Relaxed structures from a DFT study of a Ga vacancy near the interface of pseudomorphic Al0.5Ga0.5N on GaN(0001)

They can include metastable forms and reference structures, such as a clean host or a free molecule. Learned potentials proposed many of the starting structures, and made any amorphous part.

A periodic cell (Al40Ga119N160, charge +1), relaxed in r2SCAN:
319
Lattice="12.7344 0 0 0 11.0283 0 0 0 25.6158" pbc="T T T"
N 0.003 1.84 0.725
N 3.183 1.838 0.68
N 6.37 1.839 0.728
N 9.55 1.837 0.682
N 1.591 4.595 0.678
N 4.777 4.597 0.725
N 7.958 4.594 0.683
N 11.146 4.597 0.725
N 0 7.351 0.677
N 3.186 7.354 0.724
N 6.366 7.351 0.681
N 9.554 7.353 0.726
N 1.595 10.11 0.725
N 4.774 10.109 0.681
N 7.962 10.11 0.728
N 11.143 10.108 0.68
Ga 1.598 0.923 1.345
Ga 4.771 0.916 1.334
Ga 7.966 0.922 1.348
Ga 11.139 0.916 1.334
Ga 0.007 3.68 1.345
Ga 3.179 3.674 1.334
Ga 6.374 3.679 1.347
Ga 9.547 3.673 1.334
Ga 1.588 6.431 1.333
Ga 4.782 6.437 1.346
Ga 7.955 6.431 1.334
Ga 11.15 6.437 1.345
Ga 3.191 9.193 1.345
Ga 6.363 9.188 1.335
Ga 9.558 9.193 1.347
Ga 12.731 9.187 1.333
N 1.592 0.921 3.301
N 4.771 0.919 3.295
N 7.959 0.921 3.303
N 11.139 0.919 3.294
N 0 3.678 3.3
N 3.18 3.676 3.294
N 6.367 3.678 3.302
N 9.547 3.676 3.294
N 1.588 6.433 3.293
N 4.776 6.435 3.301
N 7.955 6.434 3.294
N 11.143 6.435 3.301
N 3.184 9.192 3.301
N 6.363 9.19 3.295
N 9.551 9.192 3.302
N 12.731 9.19 3.293
Ga 3.182 1.84 3.934
Ga 6.363 1.839 3.931
Ga 9.549 1.839 3.934
Ga 12.731 1.839 3.93
Ga 1.59 4.597 3.933
Ga 4.771 4.596 3.931
Ga 7.957 4.597 3.934
Ga 11.139 4.596 3.931
Ga 3.18 7.353 3.93
Ga 6.365 7.354 3.934
Ga 9.547 7.353 3.931
Ga 12.733 7.354 3.933
Ga 1.588 10.11 3.93
Ga 4.774 10.111 3.934
Ga 7.955 10.11 3.931
Ga 11.141 10.111 3.934
N 3.182 1.839 5.889
N 6.364 1.839 5.888
N 9.549 1.839 5.889
N 12.732 1.839 5.886
N 1.59 4.596 5.888
N 4.773 4.596 5.888
N 7.957 4.596 5.889
N 11.14 4.596 5.887
N 3.181 7.353 5.886
N 6.365 7.354 5.889
N 9.548 7.353 5.887
N 12.732 7.354 5.888
N 1.589 10.11 5.887
N 4.774 10.111 5.89
N 7.956 10.11 5.888
N 11.141 10.11 5.889
Ga 1.59 0.92 6.524
Ga 4.774 0.92 6.526
Ga 7.957 0.919 6.526
Ga 11.141 0.92 6.525
Ga 3.182 3.678 6.525
Ga 6.365 3.677 6.525
Ga 9.549 3.677 6.524
Ga 12.733 3.677 6.524
Ga 1.591 6.434 6.524
Ga 4.773 6.434 6.525
Ga 7.957 6.434 6.525
Ga 11.141 6.434 6.525
Ga -0.001 9.191 6.525
Ga 3.182 9.191 6.525
Ga 6.366 9.191 6.526
Ga 9.549 9.191 6.525
N 1.588 0.92 8.48
N 4.771 0.92 8.48
N 7.954 0.919 8.482
N 11.139 0.92 8.478
N 3.179 3.678 8.479
N 6.363 3.676 8.481
N 9.545 3.676 8.476
N 12.731 3.677 8.479
N 1.588 6.435 8.476
N 4.771 6.435 8.48
N 7.954 6.434 8.479
N 11.138 6.435 8.48
N 3.18 9.191 8.48
N 6.363 9.191 8.48
N 9.546 9.191 8.48
N 12.731 9.192 8.479
Ga 3.179 1.84 9.117
Ga 6.361 1.838 9.12
Ga 9.547 1.839 9.117
Ga 12.728 1.838 9.118
Ga 1.588 4.599 9.116
Ga 4.769 4.596 9.117
Ga 7.955 4.596 9.117
Ga 11.135 4.595 9.114
Ga 3.177 7.353 9.118
Ga 6.363 7.354 9.117
Ga 9.544 7.353 9.118
Ga 12.732 7.353 9.116
Ga 1.587 10.11 9.117
Ga 4.771 10.111 9.118
Ga 7.953 10.109 9.121
Ga 11.139 10.111 9.116
N 3.182 1.84 11.069
N 6.361 1.837 11.075
N 9.548 1.839 11.069
N 12.728 1.836 11.073
N 1.59 4.599 11.069
N 4.77 4.595 11.071
N 7.956 4.596 11.068
N 11.133 4.592 11.066
N 3.176 7.352 11.073
N 6.364 7.354 11.07
N 9.542 7.352 11.072
N 12.733 7.354 11.068
N 1.587 10.111 11.072
N 4.774 10.111 11.071
N 7.952 10.107 11.076
N 11.139 10.111 11.067
Ga 1.589 0.922 11.708
Ga 4.769 0.919 11.718
Ga 7.957 0.919 11.707
Ga 11.137 0.918 11.717
Ga 3.179 3.677 11.713
Ga 6.364 3.677 11.706
Ga 9.544 3.674 11.716
Ga 12.729 3.678 11.699
Ga 1.587 6.435 11.721
Ga 4.77 6.434 11.706
Ga 7.952 6.431 11.716
Ga 11.138 6.431 11.697
Ga 3.18 9.191 11.708
Ga 6.361 9.19 11.719
Ga 9.549 9.19 11.707
Ga 12.731 9.192 11.711
N 0.021 3.696 13.645
N 11.164 6.444 13.642
N 1.62 0.944 13.659
N 4.74 0.904 13.681
N 7.986 0.935 13.657
N 11.108 0.9 13.68
N 3.153 3.662 13.672
N 6.395 3.693 13.657
N 9.513 3.655 13.68
N 1.556 6.419 13.692
N 4.801 6.449 13.652
N 7.921 6.414 13.679
N 3.209 9.212 13.655
N 6.332 9.172 13.683
N 9.581 9.206 13.658
N 12.704 9.18 13.669
Al 3.179 1.847 14.266
Ga 6.365 1.838 14.276
Al 9.547 1.836 14.262
Ga 12.731 1.845 14.277
Al 1.583 4.599 14.268
Ga 4.773 4.598 14.276
Al 7.954 4.594 14.263
Ga 11.138 4.595 14.273
Ga 3.17 7.349 14.307
Ga 9.55 7.348 14.273
Al 6.359 7.352 14.262
Al 12.724 7.353 14.262
Ga 1.591 10.113 14.275
Al 4.771 10.11 14.267
Ga 7.958 10.108 14.277
Al 11.144 10.106 14.262
N 1.549 4.371 16.113
N 12.503 7.437 16.107
N 0.013 1.839 16.236
N 3.16 1.817 16.163
N 9.511 1.815 16.159
N 6.404 1.858 16.234
N 4.814 4.608 16.237
N 7.923 4.572 16.16
N 11.157 4.603 16.234
N 6.354 7.336 16.161
N 9.558 7.365 16.232
N 3.419 7.486 16.191
N 1.625 10.137 16.236
N 4.762 10.12 16.163
N 7.992 10.125 16.236
N 11.106 10.098 16.159
Al 1.595 0.932 16.801
Ga 4.779 0.93 16.814
Al 7.963 0.918 16.802
Ga 11.124 0.914 16.812
Ga 3.18 3.691 16.815
Al 6.375 3.675 16.803
Ga 9.535 3.664 16.807
Al 12.714 3.672 16.815
Al 4.797 6.419 16.819
Ga 7.952 6.414 16.815
Al 11.13 6.414 16.816
Ga 0.011 9.187 16.814
Al 3.196 9.222 16.813
Ga 6.362 9.188 16.807
Al 9.557 9.188 16.801
N 1.628 0.943 18.697
N 7.995 0.937 18.697
N 0.025 3.689 18.704
N 6.405 3.695 18.698
N 4.825 6.447 18.708
N 11.168 6.447 18.703
N 3.224 9.225 18.705
N 9.588 9.207 18.695
N 4.75 0.904 18.77
N 11.106 0.901 18.769
N 3.163 3.651 18.77
N 9.517 3.655 18.767
N 7.929 6.41 18.77
N 6.338 9.17 18.767
N 12.703 9.184 18.768
N 1.574 6.42 18.951
Ga 0.005 1.837 19.338
Al 3.184 1.832 19.336
Ga 6.38 1.843 19.339
Al 9.544 1.835 19.337
Al 1.59 4.574 19.309
Ga 4.788 4.595 19.341
Al 7.955 4.589 19.339
Ga 11.146 4.595 19.341
Ga 3.204 7.364 19.305
Al 6.371 7.351 19.339
Ga 9.555 7.357 19.339
Al 12.718 7.36 19.307
Ga 1.601 10.118 19.338
Al 4.78 10.112 19.338
Ga 7.969 10.113 19.335
Al 11.136 10.109 19.334
N 3.151 1.816 21.229
N 9.516 1.817 21.23
N 1.56 4.568 21.227
N 7.926 4.574 21.231
N 6.339 7.333 21.231
N 12.697 7.335 21.225
N 4.747 10.092 21.23
N 11.108 10.089 21.228
N 0.031 1.853 21.299
N 6.403 1.856 21.301
N 4.812 4.611 21.302
N 11.172 4.611 21.301
N 3.227 7.375 21.3
N 9.582 7.37 21.3
N 1.626 10.13 21.299
N 7.994 10.127 21.298
Ga 1.589 6.43 21.844
Al 1.598 0.924 21.867
Ga 4.771 0.915 21.866
Al 7.966 0.92 21.868
Ga 11.133 0.913 21.865
Al 0.001 3.675 21.862
Ga 3.182 3.668 21.861
Al 6.376 3.677 21.869
Ga 9.541 3.668 21.867
Al 4.788 6.435 21.862
Ga 7.953 6.427 21.867
Al 11.144 6.432 21.862
Al 3.193 9.199 21.862
Ga 6.363 9.186 21.866
Al 9.557 9.193 21.867
Ga 12.728 9.191 21.86
N 1.629 0.94 23.762
N 4.743 0.9 23.826
N 7.996 0.94 23.764
N 11.11 0.899 23.825
N 0.038 3.697 23.759
N 3.151 3.657 23.823
N 6.405 3.697 23.765
N 9.518 3.656 23.827
N 1.56 6.414 23.814
N 7.927 6.413 23.827
N 4.813 6.455 23.761
N 11.181 6.454 23.759
N 3.222 9.211 23.76
N 6.336 9.171 23.826
N 9.588 9.211 23.762
N 12.702 9.17 23.822
Ga 0.006 1.84 24.387
Al 3.183 1.835 24.396
Ga 6.374 1.84 24.39
Al 9.549 1.836 24.398
Al 1.591 4.596 24.392
Ga 4.782 4.598 24.387
Al 7.958 4.594 24.398
Ga 11.149 4.598 24.386
Al 0.001 7.349 24.391
Ga 3.189 7.354 24.384
Al 6.367 7.352 24.396
Ga 9.557 7.356 24.387
Ga 1.599 10.112 24.386
Al 4.776 10.108 24.396
Ga 7.966 10.112 24.389
Al 11.141 10.108 24.395

A periodic cell (Al40Ga119N160, charge +3), relaxed in HSE06:
319
Lattice="12.7344 0 0 0 11.0283 0 0 0 25.6158" pbc="T T T"
N 3.176 1.85 0.683
N 6.364 1.847 0.732
N 9.546 1.844 0.691
N -0.001 1.851 0.729
N 1.585 4.606 0.68
N 4.77 4.604 0.728
N 7.953 4.601 0.69
N 11.143 4.603 0.727
N 3.178 7.359 0.726
N 6.359 7.358 0.688
N 9.551 7.359 0.731
N 12.732 7.357 0.681
N 1.589 10.119 0.731
N 4.768 10.117 0.686
N 7.957 10.117 0.732
N 11.14 10.115 0.687
Ga 4.764 0.925 1.346
Ga 11.136 0.924 1.347
Ga 3.172 3.683 1.349
Ga 9.544 3.68 1.347
Ga 7.95 6.437 1.346
Ga 6.358 9.195 1.347
Ga 12.726 9.193 1.347
Ga 1.593 0.932 1.359
Ga 7.96 0.928 1.361
Ga 0.003 3.688 1.362
Ga 6.367 3.686 1.36
Ga 1.583 6.437 1.351
Ga 4.775 6.443 1.361
Ga 11.146 6.442 1.36
Ga 3.185 9.2 1.359
Ga 9.553 9.2 1.359
N 1.594 0.925 3.312
N 4.771 0.922 3.302
N 7.962 0.923 3.31
N 11.144 0.921 3.304
N 0.004 3.681 3.313
N 3.179 3.679 3.305
N 6.368 3.681 3.311
N 9.552 3.679 3.303
N 1.59 6.433 3.306
N 4.775 6.436 3.312
N 7.959 6.436 3.3
N 11.148 6.436 3.312
N -0.001 9.189 3.303
N 3.185 9.192 3.309
N 6.366 9.193 3.301
N 9.554 9.194 3.308
Ga 0 1.842 3.942
Ga 3.185 1.843 3.943
Ga 6.368 1.839 3.934
Ga 9.553 1.841 3.939
Ga 1.593 4.598 3.948
Ga 4.774 4.596 3.939
Ga 7.962 4.599 3.937
Ga 11.145 4.596 3.941
Ga 0.003 7.354 3.945
Ga 3.182 7.354 3.941
Ga 6.37 7.356 3.937
Ga 9.552 7.355 3.935
Ga 1.591 10.111 3.934
Ga 4.777 10.112 3.937
Ga 7.96 10.111 3.935
Ga 11.145 10.112 3.939
N 0.004 1.84 5.908
N 3.188 1.84 5.907
N 6.374 1.835 5.893
N 9.557 1.835 5.898
N 1.596 4.593 5.914
N 4.776 4.59 5.903
N 7.966 4.594 5.896
N 11.152 4.591 5.907
N 0.009 7.348 5.908
N 3.184 7.349 5.904
N 6.375 7.35 5.894
N 9.557 7.35 5.895
N 1.596 10.107 5.894
N 4.781 10.107 5.894
N 7.966 10.106 5.895
N 11.149 10.106 5.898
Ga 1.596 0.913 6.522
Ga 4.785 0.915 6.517
Ga 7.965 0.914 6.52
Ga 11.146 0.914 6.523
Ga 0.007 3.675 6.538
Ga 3.187 3.675 6.535
Ga 6.376 3.671 6.516
Ga 9.556 3.671 6.521
Ga 1.598 6.428 6.537
Ga 4.784 6.433 6.516
Ga 7.967 6.432 6.521
Ga 11.146 6.432 6.523
Ga 0.006 9.19 6.522
Ga 3.188 9.192 6.519
Ga 6.374 9.188 6.519
Ga 9.557 9.187 6.524
N 1.598 0.905 8.491
N 4.789 0.911 8.479
N 7.969 0.911 8.487
N 11.149 0.906 8.49
N 0.015 3.672 8.531
N 3.186 3.672 8.522
N 6.381 3.667 8.481
N 9.561 3.666 8.486
N 1.602 6.419 8.522
N 4.791 6.43 8.48
N 7.973 6.427 8.485
N 11.15 6.428 8.49
N 0.009 9.184 8.487
N 3.191 9.19 8.485
N 6.379 9.185 8.481
N 9.562 9.182 8.493
Ga 0.005 1.813 9.103
Ga 3.196 1.813 9.092
Ga 6.379 1.829 9.103
Ga 9.559 1.828 9.106
Ga 1.603 4.59 9.138
Ga 4.801 4.596 9.091
Ga 7.971 4.59 9.1
Ga 11.137 4.595 9.105
Ga 6.385 7.35 9.102
Ga 9.559 7.346 9.115
Ga -0.001 7.353 9.102
Ga 3.208 7.355 9.095
Ga 1.598 10.094 9.116
Ga 4.791 10.102 9.102
Ga 7.968 10.101 9.108
Ga 11.153 10.097 9.114
N 0.003 1.8 11.079
N 3.201 1.798 11.062
N 6.379 1.827 11.074
N 9.567 1.825 11.077
N 4.811 4.593 11.06
N 7.977 4.589 11.067
N 11.132 4.595 11.084
N 6.39 7.345 11.066
N 9.569 7.337 11.091
N 0.001 7.354 11.072
N 3.218 7.36 11.059
N 1.594 10.087 11.093
N 4.798 10.098 11.067
N 7.972 10.096 11.078
N 11.161 10.088 11.091
N 1.609 4.586 11.257
Ga 3.282 3.614 11.633
Ga 12.671 3.619 11.643
Ga 1.605 0.894 11.694
Ga 4.802 0.892 11.699
Ga 7.971 0.904 11.69
Ga 11.138 0.887 11.709
Ga 6.399 3.664 11.682
Ga 9.543 3.657 11.698
Ga 4.802 6.435 11.69
Ga 7.97 6.423 11.699
Ga 11.159 6.432 11.714
Ga 1.617 6.525 11.658
Ga 0.006 9.174 11.734
Ga 3.211 9.194 11.701
Ga 6.382 9.177 11.702
Ga 9.559 9.178 11.698
N 6.416 3.682 13.646
Al 1.623 4.588 13.555
N 4.83 6.439 13.64
N 1.631 0.92 13.665
N 4.758 0.895 13.677
N 8 0.921 13.655
N 11.128 0.868 13.694
N 3.197 3.633 13.656
N 9.533 3.637 13.68
N 0.025 3.668 13.663
N 1.606 6.42 13.662
N 7.952 6.405 13.676
N 11.215 6.437 13.705
N 12.729 9.106 13.749
N 3.229 9.204 13.65
N 6.351 9.163 13.679
N 9.596 9.192 13.664
Ga 0.012 1.808 14.246
Al 3.196 1.82 14.224
Al 9.557 1.811 14.244
Ga 4.809 4.604 14.226
Al 7.971 4.588 14.234
Ga 11.138 4.579 14.247
Al 6.385 7.344 14.248
Al 4.789 10.098 14.248
Ga 6.384 1.831 14.252
Al 0.07 7.275 14.296
Ga 9.564 7.345 14.258
Ga 3.23 7.352 14.342
Ga 1.621 10.084 14.272
Ga 7.971 10.097 14.264
Al 11.16 10.067 14.262
N 3.143 1.831 16.14
N 7.934 4.582 16.14
N 0.02 1.833 16.222
N 9.524 1.792 16.152
N 6.408 1.869 16.224
N 4.843 4.626 16.204
N 11.114 4.591 16.226
N 6.38 7.328 16.15
N 3.348 7.448 16.21
N 9.593 7.364 16.226
N 11.14 10.027 16.169
N 1.631 10.126 16.244
N 4.767 10.124 16.151
N 8 10.118 16.231
N 0.075 7.175 16.36
Ga 11.099 0.841 16.799
Al 1.598 0.914 16.803
Ga 4.814 0.892 16.789
Al 7.959 0.904 16.791
Ga 9.467 3.63 16.8
Al 6.418 3.685 16.783
Ga 7.951 6.429 16.792
Al 11.04 6.377 16.843
Al 4.776 6.486 16.757
Al 3.221 9.171 16.758
Ga 6.363 9.177 16.782
Al 9.55 9.178 16.802
Ga 3.501 3.52 16.871
Al 12.391 3.489 16.9
Ga 0.039 9.203 16.855
N 0.891 6.24 17.02
N 1.056 6.317 18.27
N 4.732 0.947 18.745
N 7.975 0.948 18.685
N 1.613 0.951 18.69
N 3.126 3.691 18.71
N 6.38 3.714 18.678
N 12.704 3.658 18.681
N 11.075 6.446 18.71
N 4.831 6.458 18.675
N 9.567 9.216 18.696
N 3.219 9.268 18.679
N 11.086 0.906 18.751
N 9.489 3.652 18.754
N 7.913 6.411 18.752
N 6.321 9.185 18.753
N 12.679 9.224 18.782
Al 1.522 4.533 19.244
Al 3.158 1.828 19.348
Al 9.518 1.835 19.344
Ga 6.375 1.865 19.341
Al 7.933 4.6 19.345
Al 6.399 7.369 19.333
Al 12.545 7.442 19.321
Ga 7.952 10.13 19.341
Al 4.793 10.171 19.331
Ga 12.717 1.794 19.369
Ga 4.799 4.632 19.359
Ga 11.076 4.608 19.379
Ga 9.49 7.379 19.365
Ga 3.494 7.56 19.393
Ga 1.594 10.135 19.361
Al 11.093 10.132 19.355
N 1.534 4.619 21.117
N 3.131 1.845 21.216
N 9.503 1.827 21.225
N 7.908 4.586 21.225
N 6.318 7.346 21.215
N 12.686 7.341 21.174
N 4.728 10.111 21.213
N 11.092 10.103 21.231
N 0.018 1.869 21.296
N 6.386 1.871 21.289
N 4.789 4.626 21.287
N 11.152 4.622 21.299
N 3.202 7.388 21.255
N 9.561 7.385 21.304
N 1.611 10.146 21.297
N 7.975 10.14 21.292
Ga 1.557 6.444 21.847
Al 1.585 0.942 21.887
Ga 4.757 0.937 21.881
Al 7.951 0.932 21.881
Ga 11.112 0.926 21.893
Ga 3.151 3.696 21.859
Al 6.364 3.687 21.883
Ga 9.515 3.672 21.891
Al 12.725 3.698 21.86
Al 4.787 6.441 21.887
Ga 7.934 6.435 21.89
Al 11.126 6.448 21.878
Al 3.178 9.236 21.888
Ga 6.348 9.202 21.879
Al 9.538 9.209 21.888
Ga 12.709 9.205 21.877
N 0.035 3.715 23.741
N 4.73 0.914 23.821
N 11.102 0.913 23.83
N 1.619 0.952 23.763
N 7.985 0.952 23.764
N 3.132 3.676 23.801
N 6.39 3.709 23.763
N 9.508 3.667 23.829
N 1.551 6.426 23.786
N 7.914 6.424 23.829
N 4.799 6.467 23.758
N 11.173 6.467 23.755
N 3.211 9.22 23.759
N 6.323 9.182 23.822
N 9.577 9.223 23.768
N 12.694 9.178 23.816
Al 9.537 1.845 24.419
Ga -0.001 1.858 24.404
Al 3.17 1.851 24.409
Ga 6.365 1.852 24.408
Al 1.579 4.608 24.408
Ga 4.77 4.608 24.404
Al 7.945 4.603 24.418
Ga 11.143 4.61 24.401
Ga 3.179 7.367 24.404
Al 6.355 7.364 24.416
Ga 9.549 7.368 24.407
Al 12.723 7.36 24.408
Ga 1.588 10.125 24.408
Al 4.765 10.12 24.414
Ga 7.956 10.125 24.408
Al 11.13 10.117 24.415

A periodic cell (Al40Ga119N160, charge +2, net moment 1 μB), relaxed in HSE06:
319
Lattice="12.7344 0 0 0 11.0283 0 0 0 25.6158" pbc="T T T"
N 3.17 1.846 0.68
N 6.356 1.843 0.728
N 9.538 1.84 0.689
N 12.727 1.846 0.729
N 1.578 4.601 0.68
N 4.763 4.603 0.719
N 7.945 4.597 0.686
N 11.135 4.6 0.728
N 3.171 7.356 0.721
N 6.348 7.354 0.676
N 9.541 7.356 0.729
N 12.723 7.354 0.681
N 1.584 10.114 0.723
N 4.758 10.112 0.675
N 7.948 10.114 0.728
N 11.132 10.112 0.686
Ga 4.758 0.919 1.335
Ga 11.129 0.92 1.342
Ga 3.167 3.679 1.339
Ga 6.358 3.684 1.35
Ga 9.536 3.678 1.341
Ga 1.576 6.434 1.342
Ga 7.94 6.435 1.336
Ga 3.178 9.196 1.35
Ga 6.348 9.191 1.333
Ga 12.721 9.19 1.339
Ga 1.588 0.927 1.351
Ga 7.952 0.925 1.353
Ga 12.73 3.684 1.356
Ga 4.767 6.44 1.351
Ga 11.138 6.439 1.354
Ga 9.545 9.197 1.352
N 1.59 0.922 3.308
N 4.768 0.919 3.296
N 7.958 0.921 3.306
N 11.14 0.92 3.302
N 0 3.679 3.311
N 3.177 3.677 3.3
N 6.364 3.68 3.305
N 9.548 3.677 3.301
N 1.587 6.432 3.302
N 4.772 6.435 3.307
N 7.954 6.434 3.296
N 11.143 6.434 3.31
N 3.182 9.19 3.304
N 6.362 9.19 3.293
N 9.55 9.193 3.305
N 12.73 9.188 3.299
Ga 3.182 1.841 3.937
Ga 6.364 1.838 3.927
Ga 9.55 1.839 3.935
Ga 12.731 1.84 3.937
Ga 1.59 4.597 3.942
Ga 4.77 4.595 3.934
Ga 7.958 4.598 3.932
Ga 11.141 4.595 3.937
Ga 0 7.353 3.939
Ga 3.179 7.352 3.935
Ga 6.366 7.354 3.931
Ga 9.547 7.353 3.93
Ga 1.588 10.109 3.929
Ga 4.774 10.11 3.931
Ga 7.956 10.109 3.929
Ga 11.141 10.11 3.935
N 0.004 1.84 5.905
N 3.188 1.84 5.902
N 6.374 1.835 5.889
N 9.557 1.835 5.896
N 1.596 4.593 5.909
N 4.777 4.591 5.899
N 7.966 4.594 5.893
N 11.151 4.591 5.904
N 0.009 7.349 5.904
N 3.185 7.349 5.9
N 6.375 7.351 5.891
N 9.557 7.351 5.893
N 1.595 10.107 5.891
N 4.781 10.107 5.891
N 7.966 10.106 5.892
N 11.148 10.106 5.896
Ga 1.596 0.913 6.52
Ga 4.785 0.916 6.514
Ga 7.965 0.914 6.519
Ga 11.146 0.914 6.523
Ga 0.007 3.675 6.537
Ga 3.187 3.675 6.532
Ga 6.376 3.672 6.514
Ga 9.556 3.672 6.52
Ga 1.598 6.429 6.534
Ga 4.784 6.433 6.514
Ga 7.967 6.432 6.52
Ga 11.146 6.432 6.521
Ga 0.006 9.19 6.521
Ga 3.188 9.192 6.518
Ga 6.375 9.188 6.517
Ga 9.557 9.187 6.524
N 1.601 0.907 8.489
N 4.792 0.914 8.476
N 7.973 0.912 8.485
N 11.153 0.908 8.489
N 0.018 3.675 8.527
N 3.189 3.675 8.517
N 6.385 3.669 8.478
N 9.565 3.668 8.486
N 1.605 6.422 8.517
N 4.794 6.432 8.478
N 7.978 6.429 8.484
N 11.154 6.43 8.489
N 0.012 9.186 8.485
N 3.194 9.191 8.483
N 6.383 9.187 8.479
N 9.566 9.183 8.493
Ga 0.009 1.817 9.106
Ga 3.2 1.816 9.093
Ga 6.383 1.831 9.105
Ga 9.564 1.83 9.11
Ga 1.607 4.593 9.141
Ga 4.804 4.597 9.092
Ga 7.975 4.592 9.103
Ga 11.142 4.598 9.11
Ga 9.565 7.347 9.12
Ga 0.004 7.355 9.106
Ga 3.21 7.357 9.098
Ga 6.389 7.351 9.104
Ga 1.6 10.097 9.119
Ga 4.795 10.104 9.103
Ga 7.973 10.102 9.112
Ga 11.158 10.099 9.12
N 0.009 1.807 11.079
N 3.207 1.803 11.06
N 6.387 1.83 11.072
N 9.575 1.828 11.078
N 4.817 4.595 11.058
N 7.985 4.592 11.067
N 11.141 4.601 11.087
N 6.399 7.348 11.065
N 9.58 7.34 11.094
N 0.01 7.357 11.072
N 3.224 7.363 11.059
N 1.599 10.091 11.092
N 4.806 10.102 11.064
N 7.981 10.098 11.079
N 11.169 10.091 11.093
N 1.616 4.592 11.238
Ga 3.283 3.621 11.636
Ga 1.611 0.9 11.7
Ga 4.808 0.897 11.703
Ga 7.979 0.907 11.696
Ga 11.147 0.891 11.718
Ga 12.682 3.628 11.65
Ga 6.406 3.667 11.687
Ga 9.553 3.662 11.706
Ga 4.81 6.437 11.692
Ga 7.981 6.427 11.708
Ga 11.172 6.438 11.73
Ga 1.623 6.526 11.668
Ga 0.014 9.174 11.748
Ga 3.216 9.199 11.704
Ga 6.39 9.18 11.707
Ga 9.569 9.181 11.709
N 6.426 3.686 13.646
Al 1.633 4.595 13.588
N 4.844 6.441 13.637
N 3.238 9.213 13.646
N 1.638 0.93 13.665
N 4.766 0.902 13.675
N 8.01 0.925 13.657
N 11.14 0.874 13.7
N 3.204 3.638 13.653
N 9.543 3.642 13.682
N 0.035 3.678 13.663
N 1.618 6.425 13.669
N 7.968 6.409 13.679
N 11.236 6.445 13.716
N 6.361 9.167 13.678
N 9.61 9.196 13.67
N 0.007 9.107 13.754
Al 3.204 1.825 14.234
Ga 4.818 4.607 14.233
Al 7.981 4.592 14.245
Ga 0.022 1.82 14.264
Ga 6.393 1.834 14.261
Al 9.568 1.816 14.256
Ga 11.146 4.588 14.264
Al 0.093 7.278 14.348
Al 6.397 7.347 14.257
Ga 9.582 7.347 14.28
Ga 3.246 7.362 14.345
Ga 1.628 10.092 14.282
Al 4.798 10.103 14.253
Ga 7.982 10.099 14.274
Al 11.174 10.071 14.28
N 3.151 1.844 16.144
N 7.942 4.584 16.145
N 4.779 10.136 16.148
N 9.534 1.796 16.159
N 0.036 1.874 16.233
N 6.417 1.871 16.227
N 4.847 4.625 16.201
N 11.122 4.6 16.23
N 6.397 7.329 16.151
N 9.62 7.362 16.241
N 3.384 7.473 16.201
N 11.161 10.035 16.181
N 1.639 10.147 16.24
N 8.012 10.119 16.234
N 0.111 7.174 16.409
Al 1.602 0.929 16.811
Ga 4.818 0.897 16.803
Al 7.968 0.905 16.798
Ga 11.12 0.858 16.811
Ga 9.486 3.638 16.809
Al 6.424 3.687 16.79
Ga 7.97 6.434 16.807
Al 4.789 6.487 16.765
Al 3.227 9.191 16.765
Ga 6.368 9.178 16.788
Al 9.568 9.18 16.812
Ga 3.497 3.534 16.89
Al 12.446 3.558 16.914
Al 11.104 6.391 16.863
Ga 0.067 9.178 16.868
N 0.97 6.212 17.09
N 1.302 6.422 18.462
N 7.974 0.945 18.69
N 1.606 0.956 18.694
N 3.113 3.689 18.724
N 6.375 3.707 18.681
N 12.712 3.679 18.705
N 11.093 6.448 18.729
N 4.784 6.456 18.668
N 3.196 9.248 18.67
N 6.315 9.183 18.749
N 9.564 9.215 18.702
N 4.722 0.928 18.753
N 11.09 0.908 18.76
N 9.488 3.656 18.762
N 7.895 6.417 18.762
N 12.675 9.209 18.794
Ga 3.169 7.394 19.193
Al 9.518 1.835 19.346
Ga 6.363 1.854 19.342
Al 1.52 4.603 19.265
Ga 4.786 4.639 19.35
Al 7.925 4.602 19.345
Al 6.334 7.365 19.326
Al 12.606 7.402 19.334
Ga 1.591 10.128 19.349
Al 4.756 10.12 19.326
Ga 7.942 10.121 19.339
Al 3.151 1.829 19.35
Ga 12.721 1.813 19.371
Ga 11.082 4.614 19.386
Ga 9.494 7.373 19.364
Al 11.1 10.122 19.355
N 1.526 4.606 21.149
N 3.123 1.837 21.22
N 9.495 1.824 21.228
N 7.898 4.581 21.227
N 6.3 7.341 21.212
N 12.669 7.338 21.203
N 3.155 7.365 21.185
N 4.716 10.1 21.211
N 11.081 10.101 21.236
N 0.01 1.865 21.303
N 6.376 1.865 21.292
N 4.778 4.619 21.282
N 11.143 4.618 21.311
N 9.547 7.38 21.309
N 1.599 10.142 21.293
N 7.965 10.135 21.293
Al 4.74 6.452 21.836
Al 3.163 9.194 21.838
Al 1.579 0.932 21.882
Ga 4.745 0.921 21.87
Al 7.941 0.928 21.875
Ga 11.106 0.922 21.888
Ga 3.141 3.691 21.855
Al 6.349 3.685 21.875
Ga 9.507 3.671 21.887
Al 12.72 3.694 21.864
Ga 1.552 6.443 21.851
Ga 7.913 6.435 21.878
Al 11.115 6.447 21.88
Ga 6.332 9.194 21.866
Al 9.528 9.204 21.882
Ga 12.701 9.198 21.871
N 0.024 3.708 23.75
N 4.78 6.465 23.73
N 3.2 9.207 23.733
N 1.611 0.946 23.763
N 4.721 0.907 23.817
N 7.976 0.947 23.763
N 11.093 0.908 23.831
N 3.124 3.669 23.804
N 6.38 3.705 23.76
N 9.498 3.663 23.831
N 1.538 6.42 23.799
N 7.901 6.419 23.825
N 11.159 6.462 23.762
N 6.313 9.177 23.816
N 9.567 9.219 23.768
N 12.683 9.175 23.818
Al 3.163 1.846 24.401
Ga 6.354 1.848 24.398
Al 9.528 1.841 24.413
Ga 12.726 1.851 24.399
Al 1.57 4.603 24.403
Ga 4.758 4.611 24.386
Al 7.934 4.599 24.409
Ga 11.133 4.605 24.398
Ga 3.168 7.361 24.39
Al 6.337 7.356 24.395
Ga 9.535 7.363 24.399
Al 12.713 7.356 24.403
Ga 1.584 10.114 24.39
Al 4.75 10.11 24.394
Ga 7.944 10.119 24.398
Al 11.122 10.113 24.409
